beta-Si3N4 (P63/m), vacancy of Si, charge -2, on the N site with 3 Si at 1.73 Å, atom: N with 2 Si at 1.62 to 1.63 Å, 1.9 Å from the defect; r²SCAN; ground-state q_Bader(N): -2.22 e; Bader charge difference Δq of N (defective minus pristine crystal): 0.09 e
a-InGaZnO (In:Ga:Zn = 1:2:1), O atom (bonded to 1 In and 2 Ga; 3.89 Å from the defect) at interstitial H (charge -1; as H on metal; nearest metals Zn at 1.8 Å, In at 1.9 Å, Zn at 2.8 Å, Ga at 3.0 Å and Zn at 3.2 Å); LAK on r2SCAN geometries (remark: such values missed their lab check; a learned potential made the glass; usually not the lowest form at this charge; includes a lasting rearrangement of the glass); nuclear quadrupole coupling constant C_Q of ¹⁷O: 5.05 MHz
stepped Si(001)-(2×1) with rebonded SB steps, H-terminated except at the reaction site, reaction SiCl4(g) → SiCl3* + Cl* (dissociative adsorption) at the two atoms of the upper terrace's last dimer (bare Si and bare Si), 4.73 nm² cell; transition-state theory on r2SCAN+rVV10 (remark: this method missed its lab check on barriers; a barrierless path may exist); base-10 logarithm of the rate constant (s⁻¹) at 800 °C, with the adsorbed state as the initial state: 10.2; base-10 logarithm of the rate constant (s⁻¹) at 1000 °C, with the adsorbed state as the initial state: 10.5
gas-phase ion-pair formation e⁻ + BEtCl → BEt⁺ (rearranged) + Cl⁻ + e⁻; PBE0-D3(BJ)//ωB97X-D3(BJ) (remark: not checked against measurements); thermochemical threshold at 0 K: 9.05 eV
amorphous ternary oxide containing indium and zinc in a mole ratio of 5 to 1, In atom (bonded to 5 O and 1 H; to 5 O without the defect; 1.92 Å from the defect) at interstitial H (charge -1; as H on metal; nearest metals In at 1.9 Å, In at 1.9 Å, In at 2.1 Å, In at 3.0 Å and In at 3.2 Å); LAK on r2SCAN geometries (remark: such values missed their lab check, which had only other elements; a learned potential made the glass; usually not the lowest form at this charge); ¹¹⁵In quadrupolar coupling constant C_Q: -107 MHz
alpha-quartz germanium dioxide (P3121, no. 152), V_{O}-V_{O}, in its lowest form at each charge; DD-r2SCAN (remark: the supercell may bias an open shell's anisotropy; not checked against measurements); minimum principal component of the elastic dipole tensor, charge state -1, Fermi level at the valence band maximum (positive for expansion): -4.2 eV; middle of the three eigenvalues of the elastic dipole P, charge state q = -1, Fermi level pinned at the VBM, P > 0 for expansion: -1.9 eV; highest principal component of the elastic dipole tensor, P_max (charge state -1, Fermi level at the valence band maximum, positive for expansion of the host): -1.2 eV
amorphous Al2O3 film surface with an areal OH density of 7.2/nm², reaction C2H5S* + H* → EtSH at a full inhibitor layer of ethanethiol (bound by EtSH + OH* → C2H5S* + H2O; 4.5 per nm²), 1.11 nm² cell; ωB97M-V//r2SCAN+rVV10 (remark: r2SCAN+rVV10 missed its lab check on layers' densities and losses; an unconfirmed saddle; one patch of a glass that a learned potential made; the slab has a lower form); kinetic barrier: 0.90 eV
first transition state for Ge–Sn bond cleavage in GeH2(OH)-SnH3 (GeSn cluster model) by HF in water, 3 further explicit waters, etchant at 1 mol/L, associative path; at this point: Ge-F forms and 4 H transfers; B3LYP-D4/C-PCM; distance between the central Ge and the leaving Sn: 2.611 angstrom; abs(ν_imag): 368 1/cm; internuclear distance of the nascent Ge–F bond: 2.171 angstrom; attack angle relative to the bond to the leaving group: 83 deg